Relaxed structures from a DFT study of Na on Zn's site at the threading edge (a-type) dislocation in ZnO (P63mc)

They can include metastable forms and reference structures, such as a clean host or a free molecule. Learned potentials proposed many of the starting structures, and made any amorphous part.

The defect in the perfect supercell (NaO336Zn335, charge -1), relaxed in r2SCAN:
672
Lattice="17.7938 -19.6126 0 21.0291 19.6126 0 0 0 10.4225" pbc="T T T"
Zn 19.411 1.866 -0.001
O 16.169 -14.926 1.942
O 19.418 -14.926 1.942
O 17.794 -12.13 1.947
O 1.627 -0.947 1.942
O 4.861 -0.938 1.947
O 33.961 -0.939 1.947
O 37.195 -0.947 1.942
O 3.252 1.867 1.942
O 35.571 1.866 1.942
O 22.657 -14.936 1.953
O 11.317 -12.137 1.965
O 14.547 -12.128 1.961
O 21.041 -12.127 1.961
O 24.272 -12.136 1.966
O 9.702 -9.337 1.97
O 12.935 -9.332 1.968
O 16.174 -9.333 1.964
O 19.414 -9.333 1.964
O 22.653 -9.331 1.969
O 25.886 -9.336 1.972
O 8.088 -6.538 1.969
O 11.321 -6.534 1.97
O 14.558 -6.534 1.97
O 17.794 -6.534 1.97
O 21.031 -6.534 1.971
O 24.267 -6.533 1.973
O 27.501 -6.536 1.973
O 30.734 -6.54 1.971
O 6.473 -3.739 1.963
O 9.707 -3.735 1.969
O 12.942 -3.734 1.972
O 16.177 -3.735 1.974
O 19.412 -3.735 1.974
O 22.647 -3.734 1.975
O 25.882 -3.734 1.974
O 29.115 -3.736 1.97
O 32.349 -3.74 1.964
O 8.093 -0.934 1.964
O 11.327 -0.934 1.971
O 14.561 -0.934 1.974
O 17.795 -0.934 1.976
O 21.029 -0.934 1.976
O 24.263 -0.934 1.975
O 27.496 -0.934 1.972
O 30.729 -0.935 1.964
O 6.487 1.873 1.961
O 9.716 1.87 1.969
O 12.947 1.868 1.974
O 16.179 1.867 1.976
O 19.411 1.867 1.977
O 22.644 1.867 1.977
O 25.876 1.868 1.974
O 29.107 1.869 1.969
O 32.336 1.872 1.961
O 8.096 4.673 1.966
O 11.329 4.67 1.972
O 14.561 4.669 1.976
O 17.795 4.668 1.977
O 21.028 4.668 1.977
O 24.261 4.668 1.975
O 27.494 4.67 1.972
O 30.727 4.672 1.966
O 33.959 4.676 1.953
O 9.711 7.474 1.971
O 12.943 7.47 1.974
O 16.177 7.469 1.976
O 19.411 7.468 1.976
O 22.645 7.468 1.975
O 25.879 7.47 1.973
O 29.113 7.472 1.97
O 11.325 10.274 1.973
O 14.558 10.269 1.974
O 17.793 10.268 1.973
O 21.028 10.267 1.972
O 24.263 10.269 1.972
O 27.498 10.27 1.971
O 16.173 13.066 1.969
O 19.41 13.067 1.967
O 22.646 13.067 1.966
O 25.884 13.067 1.968
O 17.789 15.86 1.962
O 21.029 15.865 1.953
O 24.269 15.861 1.961
O 17.794 -17.744 2.131
Zn 14.565 -15.88 2.556
Zn 17.794 -15.877 2.569
Zn 21.023 -15.88 2.556
Zn 12.941 -13.077 2.588
Zn 16.175 -13.071 2.569
Zn 19.412 -13.071 2.57
Zn 22.647 -13.077 2.588
Zn 11.323 -10.273 2.595
Zn 14.557 -10.269 2.592
Zn 17.794 -10.275 2.586
Zn 21.031 -10.269 2.592
Zn 24.265 -10.273 2.596
Zn 27.5 -10.273 2.6
Zn 9.705 -7.471 2.597
Zn 12.939 -7.468 2.597
Zn 16.176 -7.472 2.595
Zn 19.411 -7.472 2.596
Zn 22.648 -7.469 2.599
Zn 25.883 -7.471 2.6
Zn 29.118 -7.471 2.6
Zn 4.855 -4.672 2.592
Zn 8.087 -4.668 2.595
Zn 11.322 -4.667 2.598
Zn 14.558 -4.67 2.6
Zn 17.794 -4.671 2.6
Zn 21.029 -4.67 2.601
Zn 24.266 -4.668 2.602
Zn 27.501 -4.669 2.6
Zn 30.736 -4.669 2.596
Zn 3.237 -1.87 2.569
Zn 6.468 -1.866 2.586
Zn 9.704 -1.866 2.595
Zn 12.941 -1.868 2.6
Zn 16.176 -1.869 2.603
Zn 19.411 -1.869 2.603
Zn 22.647 -1.868 2.603
Zn 25.883 -1.867 2.601
Zn 29.119 -1.867 2.596
Zn 32.355 -1.866 2.586
Zn 35.585 -1.87 2.57
Zn 1.617 0.935 2.57
Zn 4.856 0.934 2.57
Zn 8.092 0.934 2.593
Zn 11.326 0.933 2.599
Zn 14.56 0.933 2.603
Zn 17.794 0.932 2.604
Zn 21.029 0.932 2.604
Zn 24.263 0.933 2.603
Zn 27.497 0.934 2.6
Zn 30.731 0.934 2.593
Zn 33.967 0.933 2.57
Zn 37.206 0.935 2.57
Zn 6.468 3.738 2.588
Zn 9.706 3.736 2.597
Zn 12.941 3.735 2.602
Zn 16.177 3.735 2.604
Zn 19.411 3.734 2.605
Zn 22.646 3.735 2.604
Zn 25.881 3.735 2.602
Zn 29.117 3.736 2.597
Zn 32.355 3.737 2.588
Zn 8.088 6.538 2.596
Zn 11.323 6.537 2.601
Zn 14.559 6.537 2.603
Zn 17.794 6.536 2.604
Zn 21.029 6.537 2.603
Zn 24.264 6.537 2.602
Zn 27.499 6.537 2.6
Zn 30.735 6.537 2.595
Zn 12.94 9.338 2.602
Zn 16.176 9.338 2.602
Zn 19.411 9.338 2.601
Zn 22.647 9.339 2.601
Zn 25.882 9.339 2.6
Zn 29.118 9.339 2.598
Zn 14.557 12.139 2.599
Zn 17.794 12.141 2.597
Zn 21.029 12.141 2.596
Zn 24.264 12.141 2.596
Zn 27.501 12.14 2.598
Zn 16.174 14.94 2.593
Zn 19.414 14.944 2.588
Zn 22.644 14.944 2.588
Zn 21.029 17.753 2.556
O 14.547 -15.87 4.536
O 21.04 -15.869 4.536
O 16.171 -13.058 4.548
O 19.416 -13.058 4.548
O 3.246 -1.879 4.548
O 35.576 -1.88 4.549
O 4.869 0.931 4.548
O 33.954 0.93 4.548
O 21.029 17.732 4.536
O 17.794 -15.85 4.567
O 12.935 -13.07 4.566
O 22.653 -13.07 4.566
O 11.32 -10.27 4.573
O 14.555 -10.264 4.569
O 17.794 -10.267 4.565
O 21.034 -10.264 4.57
O 24.268 -10.269 4.574
O 27.502 -10.272 4.578
O 9.704 -7.47 4.576
O 12.939 -7.466 4.575
O 16.176 -7.468 4.574
O 19.412 -7.468 4.574
O 22.649 -7.466 4.577
O 25.884 -7.469 4.578
O 29.118 -7.472 4.578
O 4.857 -4.677 4.569
O 8.089 -4.67 4.573
O 11.323 -4.667 4.576
O 14.559 -4.668 4.578
O 17.794 -4.668 4.579
O 21.03 -4.668 4.579
O 24.265 -4.667 4.58
O 27.5 -4.669 4.578
O 30.733 -4.671 4.574
O 6.474 -1.869 4.565
O 9.708 -1.867 4.574
O 12.943 -1.867 4.578
O 16.177 -1.868 4.581
O 19.412 -1.868 4.582
O 22.646 -1.868 4.581
O 25.881 -1.867 4.579
O 29.114 -1.868 4.574
O 32.348 -1.87 4.565
O 1.64 0.922 4.567
O 8.098 0.934 4.57
O 11.329 0.934 4.577
O 14.562 0.933 4.581
O 17.795 0.933 4.582
O 21.028 0.933 4.583
O 24.261 0.933 4.581
O 27.494 0.934 4.578
O 30.725 0.933 4.57
O 37.183 0.922 4.567
O 6.478 3.739 4.566
O 9.711 3.737 4.575
O 12.944 3.735 4.58
O 16.178 3.734 4.582
O 19.411 3.734 4.583
O 22.645 3.734 4.582
O 25.879 3.735 4.58
O 29.112 3.737 4.574
O 32.346 3.738 4.566
O 8.093 6.54 4.574
O 11.326 6.538 4.579
O 14.56 6.536 4.581
O 17.794 6.535 4.582
O 21.028 6.535 4.582
O 24.262 6.536 4.58
O 27.496 6.537 4.578
O 30.73 6.539 4.573
O 12.942 9.338 4.58
O 16.176 9.336 4.58
O 19.411 9.335 4.579
O 22.646 9.335 4.579
O 25.88 9.337 4.578
O 29.115 9.339 4.576
O 14.557 12.137 4.577
O 17.793 12.136 4.575
O 21.029 12.135 4.574
O 24.264 12.136 4.574
O 27.5 12.138 4.575
O 16.171 14.935 4.57
O 19.41 14.935 4.566
O 22.647 14.936 4.566
Zn 17.794 -17.744 5.136
Zn 16.169 -14.938 5.166
Zn 19.419 -14.938 5.167
Zn 22.642 -14.945 5.189
Zn 11.324 -12.141 5.198
Zn 14.559 -12.141 5.19
Zn 17.794 -12.147 5.186
Zn 21.029 -12.141 5.19
Zn 24.264 -12.141 5.199
Zn 9.705 -9.339 5.203
Zn 12.939 -9.338 5.2
Zn 16.177 -9.342 5.197
Zn 19.41 -9.342 5.197
Zn 22.648 -9.339 5.201
Zn 25.883 -9.339 5.205
Zn 8.086 -6.536 5.202
Zn 11.321 -6.536 5.203
Zn 14.558 -6.539 5.203
Zn 17.794 -6.54 5.203
Zn 21.029 -6.539 5.204
Zn 24.266 -6.537 5.206
Zn 27.502 -6.536 5.206
Zn 30.737 -6.536 5.204
Zn 6.467 -3.732 5.196
Zn 9.703 -3.734 5.202
Zn 12.94 -3.736 5.205
Zn 16.176 -3.738 5.207
Zn 19.411 -3.738 5.207
Zn 22.647 -3.737 5.208
Zn 25.884 -3.735 5.207
Zn 29.12 -3.734 5.203
Zn 32.355 -3.733 5.197
Zn 1.617 -0.941 5.167
Zn 4.847 -0.93 5.186
Zn 8.084 -0.933 5.197
Zn 11.321 -0.934 5.204
Zn 14.558 -0.935 5.207
Zn 17.794 -0.936 5.209
Zn 21.029 -0.936 5.209
Zn 24.265 -0.935 5.208
Zn 27.502 -0.934 5.205
Zn 30.739 -0.933 5.197
Zn 33.976 -0.93 5.187
Zn 37.206 -0.941 5.167
Zn 3.242 1.873 5.167
Zn 6.47 1.868 5.19
Zn 9.707 1.869 5.202
Zn 12.942 1.867 5.207
Zn 16.177 1.867 5.209
Zn 19.411 1.867 5.21
Zn 22.646 1.867 5.21
Zn 25.881 1.868 5.207
Zn 29.117 1.869 5.202
Zn 32.353 1.868 5.191
Zn 35.581 1.873 5.167
Zn 8.087 4.67 5.199
Zn 11.323 4.669 5.205
Zn 14.559 4.669 5.209
Zn 17.794 4.669 5.21
Zn 21.029 4.669 5.21
Zn 24.264 4.669 5.208
Zn 27.499 4.67 5.205
Zn 30.736 4.669 5.199
Zn 33.975 4.668 5.189
Zn 9.706 7.472 5.204
Zn 12.941 7.471 5.207
Zn 16.177 7.471 5.209
Zn 19.412 7.471 5.209
Zn 22.646 7.471 5.208
Zn 25.881 7.471 5.206
Zn 29.117 7.471 5.203
Zn 11.325 10.274 5.206
Zn 14.559 10.272 5.207
Zn 17.794 10.273 5.206
Zn 21.029 10.273 5.205
Zn 24.263 10.273 5.205
Zn 27.499 10.273 5.204
Zn 16.177 13.074 5.202
Zn 19.412 13.076 5.199
Zn 22.646 13.077 5.199
Zn 25.881 13.074 5.201
Zn 17.794 15.878 5.191
Zn 21.029 15.883 5.189
Zn 24.264 15.878 5.19
O 17.794 -17.744 7.134
O 16.153 -14.928 7.135
O 19.435 -14.928 7.135
O 1.618 -0.961 7.135
O 37.205 -0.961 7.135
O 3.259 1.882 7.135
O 35.563 1.882 7.135
O 22.656 -14.937 7.167
O 11.318 -12.137 7.176
O 14.553 -12.132 7.166
O 17.794 -12.138 7.164
O 21.035 -12.131 7.167
O 24.27 -12.136 7.177
O 9.703 -9.337 7.181
O 12.937 -9.333 7.178
O 16.176 -9.335 7.175
O 19.412 -9.335 7.175
O 22.651 -9.333 7.179
O 25.885 -9.336 7.183
O 8.088 -6.537 7.18
O 11.322 -6.534 7.181
O 14.559 -6.535 7.181
O 17.794 -6.535 7.181
O 21.03 -6.535 7.183
O 24.267 -6.534 7.184
O 27.501 -6.536 7.184
O 30.734 -6.538 7.182
O 6.472 -3.736 7.174
O 9.706 -3.735 7.18
O 12.942 -3.735 7.183
O 16.177 -3.735 7.185
O 19.412 -3.735 7.186
O 22.647 -3.735 7.186
O 25.882 -3.735 7.185
O 29.116 -3.736 7.181
O 32.35 -3.737 7.175
O 4.854 -0.934 7.164
O 8.091 -0.934 7.175
O 11.326 -0.934 7.182
O 14.56 -0.934 7.186
O 17.794 -0.934 7.187
O 21.029 -0.934 7.188
O 24.263 -0.934 7.186
O 27.498 -0.934 7.183
O 30.732 -0.935 7.175
O 33.969 -0.935 7.164
O 6.481 1.87 7.167
O 9.713 1.869 7.179
O 12.946 1.868 7.185
O 16.178 1.867 7.187
O 19.411 1.867 7.188
O 22.645 1.867 7.188
O 25.877 1.867 7.185
O 29.11 1.868 7.179
O 32.342 1.868 7.167
O 8.095 4.673 7.177
O 11.328 4.67 7.183
O 14.561 4.669 7.187
O 17.794 4.668 7.188
O 21.028 4.668 7.188
O 24.262 4.668 7.186
O 27.495 4.67 7.183
O 30.728 4.671 7.176
O 33.961 4.675 7.167
O 9.71 7.474 7.182
O 12.943 7.47 7.185
O 16.177 7.469 7.187
O 19.411 7.468 7.187
O 22.645 7.469 7.186
O 25.879 7.47 7.184
O 29.113 7.472 7.181
O 11.325 10.274 7.184
O 14.558 10.27 7.184
O 17.793 10.269 7.184
O 21.028 10.268 7.183
O 24.264 10.269 7.183
O 27.498 10.271 7.182
O 16.174 13.068 7.179
O 19.41 13.068 7.177
O 22.647 13.068 7.177
O 25.883 13.069 7.178
O 17.789 15.867 7.167
O 21.029 15.867 7.167
O 24.268 15.868 7.167
Zn 14.564 -15.879 7.791
Zn 17.794 -15.867 7.762
Zn 21.023 -15.879 7.792
Zn 12.944 -13.076 7.796
Zn 16.176 -13.083 7.796
Zn 19.412 -13.083 7.797
Zn 22.644 -13.075 7.797
Zn 11.324 -10.273 7.806
Zn 14.558 -10.274 7.801
Zn 17.794 -10.28 7.8
Zn 21.029 -10.274 7.802
Zn 24.264 -10.273 7.807
Zn 27.5 -10.273 7.81
Zn 9.705 -7.47 7.808
Zn 12.94 -7.47 7.808
Zn 16.176 -7.474 7.807
Zn 19.411 -7.474 7.808
Zn 22.647 -7.47 7.809
Zn 25.883 -7.471 7.811
Zn 29.118 -7.47 7.811
Zn 4.851 -4.668 7.801
Zn 8.085 -4.667 7.806
Zn 11.321 -4.668 7.809
Zn 14.558 -4.671 7.811
Zn 17.794 -4.672 7.812
Zn 21.029 -4.671 7.812
Zn 24.266 -4.669 7.812
Zn 27.502 -4.668 7.811
Zn 30.738 -4.667 7.808
Zn 3.227 -1.863 7.796
Zn 6.463 -1.863 7.799
Zn 9.702 -1.866 7.807
Zn 12.94 -1.868 7.811
Zn 16.176 -1.87 7.814
Zn 19.411 -1.87 7.814
Zn 22.647 -1.869 7.814
Zn 25.884 -1.867 7.812
Zn 29.121 -1.867 7.808
Zn 32.359 -1.864 7.8
Zn 35.596 -1.864 7.797
Zn 1.625 0.931 7.762
Zn 4.845 0.94 7.797
Zn 8.087 0.935 7.802
Zn 11.324 0.933 7.809
Zn 14.559 0.932 7.814
Zn 17.794 0.932 7.815
Zn 21.029 0.932 7.815
Zn 24.264 0.933 7.814
Zn 27.499 0.934 7.81
Zn 30.736 0.935 7.802
Zn 33.978 0.939 7.797
Zn 37.198 0.93 7.762
Zn 6.468 3.734 7.797
Zn 9.705 3.735 7.808
Zn 12.941 3.735 7.813
Zn 16.176 3.735 7.815
Zn 19.411 3.734 7.816
Zn 22.646 3.735 7.815
Zn 25.882 3.735 7.812
Zn 29.118 3.735 7.807
Zn 32.355 3.734 7.797
Zn 8.087 6.537 7.806
Zn 11.323 6.537 7.811
Zn 14.559 6.537 7.814
Zn 17.794 6.537 7.814
Zn 21.029 6.537 7.814
Zn 24.264 6.537 7.813
Zn 27.5 6.537 7.81
Zn 30.736 6.537 7.805
Zn 12.941 9.338 7.812
Zn 16.176 9.339 7.812
Zn 19.412 9.339 7.812
Zn 22.646 9.339 7.811
Zn 25.882 9.339 7.81
Zn 29.118 9.339 7.809
Zn 14.558 12.141 7.809
Zn 17.794 12.142 7.808
Zn 21.029 12.143 7.806
Zn 24.264 12.142 7.807
Zn 27.5 12.141 7.807
Zn 16.177 14.944 7.802
Zn 19.411 14.947 7.797
Zn 22.647 14.947 7.797
Zn 21.029 17.752 7.792
O 17.794 -15.663 9.677
O 1.802 0.829 9.676
O 37.021 0.828 9.677
O 14.544 -15.868 9.77
O 21.044 -15.867 9.77
O 12.927 -13.065 9.775
O 22.662 -13.065 9.775
O 16.149 -13.022 9.768
O 19.439 -13.022 9.768
O 11.317 -10.267 9.784
O 14.547 -10.25 9.778
O 17.794 -10.259 9.777
O 24.272 -10.266 9.786
O 27.504 -10.271 9.789
O 21.041 -10.25 9.779
O 9.704 -7.469 9.787
O 12.937 -7.461 9.785
O 16.175 -7.465 9.785
O 19.413 -7.465 9.786
O 22.652 -7.46 9.787
O 25.885 -7.468 9.789
O 29.117 -7.472 9.789
O 4.865 -4.69 9.778
O 8.091 -4.671 9.784
O 11.323 -4.666 9.787
O 14.559 -4.666 9.789
O 17.794 -4.667 9.79
O 21.03 -4.666 9.79
O 24.266 -4.665 9.79
O 27.499 -4.669 9.789
O 30.731 -4.673 9.786
O 3.266 -1.916 9.768
O 6.481 -1.873 9.776
O 9.711 -1.867 9.785
O 12.944 -1.867 9.789
O 16.178 -1.868 9.792
O 19.412 -1.868 9.793
O 22.646 -1.867 9.792
O 25.88 -1.867 9.79
O 29.112 -1.869 9.786
O 32.341 -1.874 9.777
O 35.556 -1.917 9.768
O 4.911 0.933 9.768
O 8.113 0.934 9.779
O 11.335 0.933 9.787
O 14.564 0.933 9.792
O 17.795 0.932 9.793
O 21.027 0.933 9.793
O 24.259 0.933 9.792
O 27.488 0.933 9.788
O 30.71 0.933 9.779
O 33.912 0.931 9.768
O 6.486 3.745 9.775
O 9.715 3.738 9.786
O 12.946 3.735 9.791
O 16.178 3.734 9.793
O 19.411 3.733 9.794
O 22.644 3.734 9.793
O 25.877 3.735 9.79
O 29.108 3.738 9.786
O 32.337 3.743 9.775
O 8.098 6.543 9.784
O 11.328 6.538 9.789
O 14.561 6.535 9.792
O 17.794 6.534 9.793
O 21.028 6.534 9.792
O 24.262 6.535 9.791
O 27.494 6.537 9.788
O 30.726 6.542 9.783
O 12.941 9.336 9.79
O 16.176 9.334 9.791
O 19.41 9.332 9.79
O 22.646 9.333 9.789
O 25.88 9.335 9.789
O 29.115 9.339 9.787
O 14.553 12.132 9.787
O 17.792 12.131 9.786
O 21.028 12.129 9.784
O 24.265 12.132 9.785
O 27.503 12.133 9.785
O 16.163 14.922 9.779
O 19.41 14.925 9.776
O 22.647 14.926 9.775
O 21.029 17.728 9.77
Na 17.794 -17.744 10.35
Zn 16.178 -14.921 10.377
Zn 19.409 -14.921 10.377
Zn 22.65 -14.94 10.397
Zn 11.317 -12.139 10.409
Zn 14.54 -12.124 10.405
Zn 17.794 -12.147 10.387
Zn 21.047 -12.124 10.405
Zn 24.271 -12.138 10.41
Zn 9.702 -9.337 10.414
Zn 12.933 -9.331 10.412
Zn 16.175 -9.341 10.407
Zn 19.412 -9.341 10.407
Zn 22.655 -9.331 10.413
Zn 25.886 -9.337 10.416
Zn 8.085 -6.536 10.413
Zn 11.319 -6.533 10.415
Zn 14.558 -6.537 10.414
Zn 17.794 -6.539 10.414
Zn 21.03 -6.538 10.415
Zn 24.269 -6.534 10.417
Zn 27.503 -6.536 10.417
Zn 30.737 -6.537 10.415
Zn 6.467 -3.734 10.406
Zn 9.702 -3.733 10.413
Zn 12.94 -3.736 10.416
Zn 16.176 -3.737 10.418
Zn 19.411 -3.737 10.418
Zn 22.647 -3.736 10.419
Zn 25.885 -3.734 10.418
Zn 29.12 -3.734 10.414
Zn 32.355 -3.735 10.407
Zn 1.636 -0.941 10.377
Zn 4.846 -0.929 10.387
Zn 8.085 -0.931 10.407
Zn 11.323 -0.934 10.415
Zn 14.559 -0.935 10.419
Zn 17.794 -0.936 10.42
Zn 21.029 -0.936 10.421
Zn 24.264 -0.935 10.419
Zn 27.501 -0.933 10.416
Zn 30.737 -0.932 10.408
Zn 33.976 -0.93 10.387
Zn 37.186 -0.942 10.377
Zn 3.252 1.856 10.377
Zn 6.494 1.876 10.405
Zn 9.716 1.87 10.413
Zn 12.946 1.868 10.418
Zn 16.178 1.867 10.421
Zn 22.645 1.867 10.421
Zn 25.877 1.868 10.419
Zn 29.107 1.871 10.414
Zn 32.329 1.876 10.406
Zn 35.571 1.856 10.377
Zn 8.093 4.674 10.41
Zn 11.327 4.671 10.417
Zn 14.56 4.669 10.42
Zn 17.794 4.668 10.421
Zn 21.028 4.668 10.421
Zn 24.262 4.669 10.42
Zn 27.496 4.671 10.416
Zn 30.73 4.673 10.41
Zn 33.967 4.672 10.397
Zn 9.71 7.474 10.416
Zn 12.943 7.47 10.419
Zn 16.177 7.469 10.42
Zn 19.411 7.469 10.42
Zn 22.646 7.469 10.419
Zn 25.88 7.47 10.418
Zn 29.114 7.472 10.415
Zn 11.326 10.274 10.417
Zn 14.559 10.269 10.418
Zn 17.794 10.27 10.417
Zn 21.029 10.269 10.416
Zn 24.263 10.27 10.416
Zn 27.498 10.27 10.416
Zn 16.174 13.065 10.414
Zn 19.413 13.069 10.411
Zn 22.645 13.069 10.41
Zn 25.883 13.066 10.412
Zn 17.789 15.853 10.406
Zn 21.029 15.874 10.397
Zn 24.269 15.854 10.405
